First-principles data

At the r²SCAN+rVV10 level, a (11-20) slab of La$_2$CoCuO$_6$ (R-3) (5.5 Å slab) (remark: doubtful: it includes the strain energy of another functional's geometry) shows a surface energy σ of 1.13 J m-2.
According to r²SCAN, the (110) surface of Ti3FeN (Cmcm) (8.6 Å film) has a surface energy σ of 2.47 J m-2.
At the r²SCAN level, a (110) slab of TiNbWAl (P4mm) (11.5 Å slab) shows a surface energy σ of 2.39 J m-2.
At the HSEsol level, a (001) slab of TaNb$_2$W$_8$ (C2/m) (13.7 Å slab) (remark: doubtful: it includes the strain energy of another functional's geometry) shows a surface energy σ of 4.07 J m-2.
According to GGA-PBEsol, a (101) slab of Sc$_2$Cu$_2$Bi (P4/mbm) (8.4 Å slab) has a surface energy σ of 1.33 J m-2.
At the PET-MAD-S 1.6 (machine-learned potential) level, a (110) slab of Ti$_2$Te (I4/mmm) (12.3 Å slab) shows a surface energy σ of 1.14 J m-2.
At the GGA-PBEsol level, a (100) slab of ordered In$_{0.6}$Ga$_{0.4}$P (I-4m2) (8.0 Å slab) shows a surface energy σ of 0.71 J m-2.
According to PET-OMat-S (machine-learned potential), a (11-20) slab of AgInSe$_2$ (P3m1) (4.3 Å slab) has a surface energy σ of 0.13 J m-2.